one Ir atom on free-standing graphene with a hexavacancy (one ring removed), adsorbed state, relaxed by r2SCAN+rVV10 (remark: the spin state depends on the k-mesh) -> Hirshfeld magnetic moment of Ir 0.41 μB, total spin moment M_tot 1 μB
single Ir atom on freestanding 1T-PtSe₂ monolayer with one Se vacancy in the top Se layer, adatom site after deposition from below by r2SCAN+rVV10 (remark: the spin state depends on the k-mesh) -> Hirshfeld magnetic moment of Ir 1.07 μB, total spin moment M_tot 3 μB
one Ir atom on free-standing monolayer 1T-TiS2 with two S vacancies, one in each face and as close as they can be, where it lands by r2SCAN+rVV10 (remark: the spin state depends on the k-mesh) -> Hirshfeld magnetic moment of Ir 0.00 μB, total spin moment M_tot 0 μB
one Ir atom on a free-standing octahedral (1T) HfSe₂ monolayer missing one Se atom from the upper face and a nearest Se atom from the lower face, saddle-point geometry for through-sheet diffusion by r2SCAN+rVV10 (remark: the spin state depends on the k-mesh) -> Hirshfeld magnetic moment of Ir 0.00 μB, total spin moment M_tot 1 μB